Within harmonic transition-state theory on RPBE//rev-vdW-DF2, the reaction Al(iPr-amd)Cl* → Al(iPr-amd)* + Cl* on Al-terminated Ni2Al3(10-11) (iPr-amd: N,N'-diisopropylacetamidinate) is found to have a log10(k1/s⁻¹), forward step, T = 200 °C of 7.3, a log10(k1/s⁻¹), forward step, T = 300 °C of 8.5, a log10(k1/s⁻¹), forward step, T = 400 °C of 9.3 and a log10(k_rev/s⁻¹) at 300 °C, per site at unit coverages of 9.5.